First-principles data

[DFT (r2SCAN)] Ba4Sr4Zn4TaW3O24(210) surface (P-43m, No. 215): E_surf = 1.01 J/m2
[DFT (r2SCAN)] CaCdFeGaO5 (P2_12_12_1, No. 19): atomic volume = 12.2 Å3/atom
[hybrid DFT (HSE06)] Rb4Sn2Te7 (C2/c, No. 15): calculated VBM–CBM gap = 1.84 eV
[DFT (r2SCAN)] Ir15Ga16 (R-3m): shear modulus = 77 GPa, tensile modulus = 207 GPa
[DFT (r2SCAN)] V3GaSi5(20-21) surface (P3_121, No. 152): vacuum work function = 4.54 eV
[GW (G0W0 from r2SCAN)] LiVO2(OH)2 (P21): calculated VBM–CBM gap = 6.75 eV
[DFT (r2SCAN)] AlTi2N3(001) surface (P4/nmm, No. 129), slab: large: r²SCAN adsorption energy of H = 0.16 eV
[DFT (r2SCAN)] ordered HfTaCuGeSi2Se0.5S0.5 (P4mm, No. 99): shear modulus = 94 GPa, tensile modulus = 232 GPa
[band alignment (HSE06, as a correction to r2SCAN)] PbBi6O4(PO4)4(001) surface (P-1, No. 2), against: InP (remark: about 0.9 eV less on a face of like energy): HSE06 valence band offset (hole barrier) from InP = 1.74 eV, lower of the electron and hole barriers from InP (HSE06, most stable facet) = 1.68 eV
[rev-vdW-DF2] InGaS3 (Cmc2_1, No. 36): formation energy = -0.66 eV per atom
[DFT (r2SCAN)] Li5BeVSiO8 (P-42m, No. 111): atomic volume = 9.4 Å3/atom
[DFT (r2SCAN)] Mg5Rh4Hg2 (P4/mmm, No. 123): ρ = 8.54 g/cm³, E_hull (compound itself excluded from the hull) = 32 meV/atom, cohesive energy per atom = 3.23 eV per atom, density of states at the Fermi energy = 0.37 per eV per atom
[DFT (r2SCAN)] Y3Sc7O14(001) surface (P1, No. 1): E_surf = 1.33 J/m2
[r2SCAN+rVV10] KNaSbAsF10 (P1, No. 1): atomic volume = 15.7 Å3/atom
[DFT (r2SCAN)] Pd4S(100) surface (P-42_1c, No. 114): E_surf = 1.24 J/m2
[r2SCAN+U] NiPtO3 (P2_1/c, No. 14): shear modulus = 92 GPa, tensile modulus = 242 GPa